Calculated properties

Crystal & Symmetry & Theory & Result \\
\hline
K2SnHfSe4 & P2/m & r2SCAN meta-GGA & minimum first-shell distance around Hf 2.667 angstrom; longest Hf bond length in the first coordination shell 2.752 angstrom \\
ZrSn$_{2}$S$_{3}$Se$_{3}$ & P3m1 & r2SCAN+D3(BJ) & lattice parameter a 3.744 angstrom; unit-cell parameter c 18.20 angstrom; density 4.972 g/cc; ⟨d$_{NN}$⟩ 2.631 angstrom \\
MgCdZn & Imma & HSE06 hybrid DFT & density of states within about 0.2 eV of the Fermi energy 0.240 states/eV per atom \\
BaCaAg$_{2}$Sn$_{2}$ & Imm2 & HSE06 hybrid DFT & density of states within about 0.2 eV of the Fermi energy 0.220 states/eV per atom; polycrystalline shear modulus in the Voigt-Reuss-Hill approximation 25.65 GPa; Hill Young's modulus E$_{H}$ 64.37 GPa; Poisson's ratio (Hill) 0.255; aggregate compressional wave velocity V$_{P}$ 3.525 km s⁻¹; v$_{t}$ (polycrystal) 2.022 km s⁻¹ \\